Computed values

- α-cristobalite SiO$_2$(101) with 2.4 trimethylsilyl-capped oxygen atoms and 2.4 OH groups per nm², band of the rock of CH3 bonded to Si (mixed with the Si-C stretch of CH3 bonded to Si; the 3rd highest in wavenumber of 3 such; one mode per cell) at the reacting site before the step O-H* + HfCl4 → O-HfCl3* + HCl, 1.6 nm² surface cell: PBEsol (remark: not checked against measurements; one of several forms of this termination; rough, from few k-points) infrared intensity per cell, sum of the two in-plane polarizations 24 km/mol